Computed values

compound, symmetry, case, theory, result
hexagonal Ca3VCAs2, P-6m2, -, MACE-MPA-0 (machine-learned potential), volume 21.9 Å³ per atom
tetragonal HfNbC2, P4/mmm, +4.5% biaxial strain in the (001) plane, PET-OMat-S (machine-learned potential), "energy relative to the unstrained cell 79.14 meV/atom; mean in-plane stress, positive in tension 21.43 GPa"